Simulation summary

At the PBEsol level, Ta2WCN2 [P3m1] (remark: without LO-TO splitting) shows a highest zone-center phonon of 721 cm⁻¹.
At the PET-OMAD-S (machine-learned potential) level, trigonal AlWCAs [P3m1, No. 156] (remark: without LO-TO splitting) shows a highest zone-center phonon of 592 cm⁻¹.